| Compound | Space group | Case | Functional | Remark | Result |
|---|---|---|---|---|---|
| Al(N(CH3)3) adsorbed on Al/Cu-terminated η2-CuAl(001) (axes b < c < a) | - | - | rev-vdW-DF2 | this method missed its lab check | formation energy relative to Al(s), CH₄(g), NH₃(g) and H₂(g) 1.68 eV |
| tetragonal strontium titanate | I4/mcm | mercury on the titanium site, net spin 0 μB at charge 0 and 1 μB at charge -1, in a metastable form at charge 0 | DD-r2SCAN + one-dimensional multiphonon theory with HSE06 coupling | one charge is never the lowest (negative U); depends on the cell's size; may include a distortion of the host itself; other routes probably dominate; such values missed their lab check badly, and real capture can be far faster | hole capture cross section by direct multiphonon emission at 300 K for the defect in charge state -1 6.8e-15 cm² |
| ligand redistribution AlH(CH₃)₂(g) + SnCl₄(g) → AlH(CH₃)Cl(g) + Sn(CH₃)Cl₃(g) | - | - | ωB97X-D3(BJ) | - | change in entropy from reactants to products at 298 K and 1 bar 13.1 J/(mol K); zero-point vibrational energy contribution to the heat of reaction 4.4 kJ mol⁻¹ |
| niobium carbide | Fm3̄m | platinum on the niobium site | r2SCAN meta-GGA | not checked against measurements | heat of solution of platinum (references: bulk Pt and bulk Nb) 5.04 eV |
| subsurface interstitial N under the Co/Si-terminated CoSi(100) surface | - | 1.3 N atoms/nm², most stable site up to 2.15 Å deep | r2SCAN+rVV10 on rescaled rev-vdW-DF2 geometries | the same calculation in rev-vdW-DF2 missed its lab check on pure metals; the slab may have a lower magnetic state; the clean slab may be magnetic | ΔE_abs for NH₃(g) → N(abs) + 3/2 H₂(g) (negative if exothermic) 2.59 eV |
| V_Ga near the interface of SiO₂ on polar Al₀.₂₅Ga₀.₇₅N surfaces | - | 5.8 Å into the Al0.25Ga0.75N from interface 1, the metal face, (0001), of Al0.25Ga0.75N against SiO2, at a site bonded to 4 N | HISS | one site in one model; the defect moves or rebonds away from this site; a broken-symmetry spin state; the same calculation in HSE06 missed its lab check | U_eff = E(q+1) + E(q−1) − 2E(q) at q = +1 0.94 eV |
| amorphous InGaZnO4 (cooled at 3 K/ps) | - | In atom (neighbours O at 2.03, 2.10, 2.10, 2.29 and 2.36 Å; nearest metal Zn at 3.08 Å; 2.25 Å from the defect) at an O vacancy (charge +2; the missing O was bonded to 1 In and 1 Ga; nearest metals In at 2.3 Å, Zn at 2.9 Å, Ga at 3.1 Å, In at 3.2 Å and In at 3.3 Å) | HSE06 ΔSCF on r2SCAN geometries | not checked against measurements; a learned potential made the glass; includes a lasting rearrangement of the glass; without the cell's charged background, about 0.2 eV higher per unit of positive charge | In 3d core-level shift (CLS) from the mean In binding energy in the pristine film 0.70 eV |
| a-In–Ga–Zn–O with cation ratio In:Ga:Zn = 1:1:2 | - | Zn atom (with a share of the trapped electrons; neighbours O at 1.97, 2.05 and 2.12 Å; nearest metal In at 2.60 Å; 2.46 Å from the defect) at interstitial H (charge -1; as a hydroxyl; nearest metals Zn at 2.5 Å, Zn at 2.5 Å, Zn at 2.7 Å, Ga at 2.8 Å and In at 3.1 Å) | r2SCAN meta-GGA | not checked against measurements; a learned potential made the glass; it may ionize in a larger cell; metals trap two of the electrons, and in HSE06 such forms are almost never as stable as charge +1; includes a lasting rearrangement of the glass; without the cell's charged background, about 0.2 eV higher per unit of positive charge; with the core hole its sign may differ | initial-state ΔBE(Zn 1s) vs. the Zn mean in the defect-free film 0.47 eV; change in the atom's initial-state Zn 1s binding energy on introducing the defect 0.54 eV |
| bare NiSi(010), in the setting Pnma, whose b is the shortest axis | - | O atom (bonded to C, and to Si of the surface) of intact adsorbed HCHO, coverage 0.89 per nm² | r2SCAN on r2SCAN+rVV10 geometries | the thin slab distorts; the surface is metastable, as it has a lower form | Bader atomic charge q(O) in the electronic ground state -1.36 e; Bader charge on O in the core-hole state, including the charge of the hole -0.82 e; Bader electrons gained by the adsorbate upon core-hole creation (overestimates the charge transfer) 0.44 |
| amorphous Ga₂O₃ (a-Ga₂O₃) | - | O atom (bonded to 3 Ga; 2.62 Å from the defect) at an O vacancy holding one H (charge -1; as H on metal; the missing O was bonded to 3 Ga; nearest metals Ga at 1.5 Å, Ga at 1.7 Å, Ga at 2.0 Å, Ga at 3.1 Å and Ga at 3.3 Å) | HSE06 on r2SCAN geometries | such values missed their lab check; a learned potential made the glass; metals trap two of the electrons | C_Q(¹⁷O) 6.63 MHz |
| H–Si(100)(2×1) with one Si–H bond per dimer atom | - | gain peak (mostly the C-H stretch of CH bonded to two C and Ru) in the infrared difference spectrum (after less before, reacting groups only, field normal to the surface, 20 cm-1 line width) of the step Si-H* + Ru(EtCp)(dmpd) → Si-Ru(EtCp)* + Hdmpd (dmpd = 2,4-dimethylpentadienyl), 1.2 nm² cell | r2SCAN+rVV10 | the product may have lower forms | harm. freq. 3227 cm-1 |
| 3C-SiC | F-43m | Pb on C's site, charge +3, 3 unpaired electrons, no free-carrier scattering | PBEsol (partly with r2SCAN force constants) + T-matrix and Boltzmann transport | the same calculation in r2SCAN missed its lab check on dopants that give free carriers; the defect's scattering is probably a little low; leaves out scattering by the defect's spin or reorientation; rough, as it's largely extrapolated to long waves; from a small supercell, whose images affect the defect strongly | lattice thermal conductivity at 300 K for a defect concentration of 1 × 10²¹ cm⁻³ 31.8 W m-1 K-1 |
| gallium silicate model compound Si(OH)₃-OGa(OH)₂(H₂O) undergoing Si–O rupture through acidic hydrolysis with H₃O⁺ in aqueous medium | - | 3 further explicit waters, etchant at 1 mol/L, associative path | LC-ωPBE-D3(BJ)/SMD//B3LYP-D4 | this method missed its lab check; includes the metal's uptake of water; the metal may hold too few waters; forms with a further bridge, which can be much lower, were left out | ΔG of the second intermediate vs. separated reactants (adduct, 25 °C) 30.0 kJ mol⁻¹; ΔG_PC relative to isolated reactants (T = 25 °C) 8.0 kJ mol⁻¹ |
| Ru(acac)2(CO)2 adsorbed on Ru(10-15) precovered with 1.2 acac per nm² | - | 1.69 nm² cell, acac: acetylacetonate | rev-vdW-DF2 | this method missed its lab check on clean surfaces | adsorption energy E_ads (negative = bound) -2.98 eV |
| third intermediate in the aqueous cleavage of the Si-O bond of Si(OH)2F-OH by HF with H3PO4 | - | 3 further explicit waters, etchant at 1 mol/L, its parts already together, associative path; at this point: adduct | B3LYP-D4/C-PCM | - | Si(central)–O(leaving) bond length 1.863 Å |
| (0001) LaF₃ | - | ligand transfer F* + AlCl3 → Cl* + AlFCl2, which hands Cl to a top La atom (originally bonded to 9 F), 1.33 nm² cell | r2SCAN+rVV10 | this method missed its lab check on barriers; a higher saddle may lie on the way; a lower path may exist | intrinsic barrier from the adsorbed state 0.87 eV; relative energy of the transition state, with the separated reactants as zero -1.45 eV; reverse reaction barrier with the products still adsorbed 1.42 eV; overall barrier including desorption (largest rise from any state to a later one) 2.49 eV |